Simulation summary

formula; symmetry; case; functional; remark; result
diamond cubic Si; Fd-3m; Sn on Si's site next to interstitial C, charge +1, Cs symmetry, local vibrational mode: the 2nd highest of 2; RPBE at r2SCAN's lattice; -; harmonic frequency calculated in the 64-atom host supercell with one k-point 777 cm⁻¹
(0001) face of beta-Si3N4 carrying 6.0 NH2 sites and 6.0 NH sites per nm²; -; band of the antisymmetric N-H stretch of weakly hydrogen-bonded NH2 bonded to Si (3 modes per cell) at the reacting site before the step N-H* + Si(nPr)Cl3 → N-Si(nPr)Cl2* + HCl, supercell cross-section 1.5 nm²; rev-vdW-DF2; such values missed their lab check in r2SCAN+rVV10; intensity-weighted average harmonic wavenumber 3491 cm⁻¹
4H-silicon carbide; -; P_C-C_i associate, 4H polytype, charge -1, C1 symmetry, local vibrational mode: the 2nd highest of 2; PBEsol at r2SCAN's lattice; -; harmonic vibrational frequency 995 cm⁻¹
gaseous IF3; -; name: iodine trifluoride; ωB97X-D3(BJ); -; "harmonic normal-mode frequency no. 1 of 6 counted from the lowest 204 cm⁻¹; harmonic normal-mode frequency no. 2 of 6 counted from the lowest 204 cm⁻¹; harmonic normal-mode frequency no. 3 of 6 counted from the lowest 315 cm⁻¹; harmonic normal-mode frequency no. 4 of 6 counted from the lowest 579 cm⁻¹; harmonic normal-mode frequency no. 5 of 6 counted from the lowest 602 cm⁻¹; harmonic normal-mode frequency no. 6 of 6 counted from the lowest 686 cm⁻¹"
(101) surface of α-cristobalite SiO2 with 4.9 Q³ silanols/nm²; -; band of the O-H stretch of hydrogen-bonded OH bonded to Si (one mode per cell) at the reacting site after the step O-H* + RuCp2 → O-Ru(C5H5)* + CpH, supercell cross-section 1.6 nm²; DFT-PBEsol; "such values missed their lab check in r2SCAN+rVV10; the product may have lower forms"; harmonic frequency 3279 cm⁻¹
Ge(100)-(2×1):H with one H bonded to each Ge of every dimer; -; band of the antisymmetric deformation of CH3 bonded to N (12 modes per cell) at the reacting site after the step Ge-H* + Hf(NMe2)4 → Ge-Hf(NMe2)3* + HNMe2, supercell cross-section 1.3 nm²; DFT-PBEsol; the product may have lower forms; intensity-weighted average harmonic wavenumber 1406 cm⁻¹
gaseous SeO2⁻; -; doublet, anion of: selenium dioxide; ωB97X-D3(BJ); -; "harmonic normal-mode frequency no. 1 of 3 counted from the lowest 350 cm⁻¹; harmonic normal-mode frequency no. 2 of 3 counted from the lowest 888 cm⁻¹; harmonic normal-mode frequency no. 3 of 3 counted from the lowest 896 cm⁻¹"
monoclinic hafnium oxide; P2_1/c, monoclinic; Si_Hf-N_i associate, charge +1, C1 symmetry, local vibrational mode: the 2nd highest of 4, mainly a stretch of O-Si; HSE06 at r2SCAN's lattice; its lab check passed, but had no case like this; harmonic vibrational frequency 982 cm⁻¹